Computed values

Formula & Space group & System & Method & Remark & Result \\
\hline
Hf-Ir-Cu compound HfIrCu & Cmcm & (010) plane strained biaxially by -2.25% & DFT-r2SCAN & - & maximum distance from Hf to its first-shell neighbors 3.286 angstrom; out-of-plane strain normal to (010) 2.757 % \\
BaCu$_{2}$HfS$_{4}$ (barium copper hafnium sulfide) & I222 & under uniaxial strain of -2.4% in the [100] direction & DFT-r2SCAN & - & maximum distance from Hf to its first-shell neighbors 2.400 angstrom; ⟨ε$_{⊥}$⟩ 0.904 % \\
o-HfO$_{2}$ & Pca2$_{1}$ & under +3.6% shear between [100] and [010] & DFT-r2SCAN & doubtful: two programs disagree under PBEsol & maximum distance from Hf to its first-shell neighbors 2.271 angstrom \\
Hf$_{2}$ZrSSe$_{5}$ & Cm & (001) plane strained biaxially by +2% & HSE06+D3 & - & maximum distance from Hf to its first-shell neighbors 2.684 angstrom; out-of-plane strain normal to (001) -0.774 % \\
Hf2Sn & Cmmm & -1% biaxial strain in the (100) plane & DFT-r2SCAN & - & maximum distance from Hf to its first-shell neighbors 3.307 angstrom; out-of-plane strain normal to (100) 1.181 % \\
HfNbTa$_{2}$Ge$_{2}$ (hafnium niobium tantalum germanide) & Cmcm & pressurized to 5 GPa & DFT-r2SCAN & - & maximum distance from Hf to its first-shell neighbors 2.744 angstrom; volume strain ε$_{V}$ -2.664 % \\